First-principles data

formula & space group & case & method & remark & result \\
\hline
AgCuIn$_{2}$Bi$_{2}$(110) & F222 & film thickness 9.7 Å & HSEsol & - & density of states within about 0.2 eV of the Fermi energy 0.374 states/eV per atom \\
Ta2SnSe4 & Cm & neutral Ta-on-Se antisite (3-fold site), 35-atom cell & BEEF-vdW & - & density of states within about 0.4 eV of the Fermi energy 0.333 states/eV per atom \\
Cu$_{6}$GaO$_{8}$ & I4/mmm & Co at the Cu position, on 1 of 12 sublattice sites & PBEsol & doubtful & substitutional energy -0.60 eV \\
Hf$_{4}$C$_{2}$AsTe & P-6m2 & Zr at the Hf position (site 1 of 2), on 1 of 16 sublattice sites & PBEsol & - & substitutional energy -0.18 eV \\
Ca$_{2}$RuSi$_{2}$(001) & C2/m & film thickness 8.8 Å & optPBE-vdW & - & density of states within about 0.2 eV of the Fermi energy 0.776 states/eV per atom \\
RbMnVCl$_{6}$(11-20) & P312 & film thickness 6.3 Å & PBEsol & - & highest spin magnetic moment among all atomic sites 4.225 μ_B \\
ordered Si$_{0.75}$Ge$_{0.25}$C & Cm & - & PBEsol & - & cell volume per atom 10.7 Å3/atom \\
PbTl2OsO6 & R-3 & Zr substituting for Tl, 1 in 6 & WC & doubtful: the moment doesn't fit the electron count, so bands are partly filled on this k-mesh & net spin magnetisation per cell 0.705 μ_B; highest spin magnetic moment among all atomic sites 0.327 μ_B \\
Ni & Fm-3m & substitutional W, dopant: W, 12.5% & LDA & - & density of states within about 0.4 eV of the Fermi energy 1.242 states/eV per atom; net spin magnetisation per cell 0.000 μ_B; highest spin magnetic moment among all atomic sites 0.000 μ_B \\
Pd3Cu4 & R-3 & Ag substituting for Cu (next to 8 Cu), 1 in 16 & HSE06 & doubtful: it includes the strain energy of another functional's geometry & substitutional energy 0.04 eV \\
Li$_{3}$IrO$_{4}$ & P-1 & neutral Li monovacancy (site 1 of 2), 32-atom supercell & r2SCAN & doubtful: the moment doesn't fit the electron count, so bands are partly filled on this k-mesh & calculated largest energy gap near the Fermi level 0.417 eV; calculated electronic gap between occupied and empty levels 0.000 eV \\
NbRhAu & I4mm & (110) surface, 9.5 Å film & r2SCAN & - & mean nearest-neighbour distance 2.586 Å; z$_{max}$ − z$_{min}$ of the slab's atomic positions 7.384 Å; minimum atomic pair distance r$_{min}$ 2.474 Å \\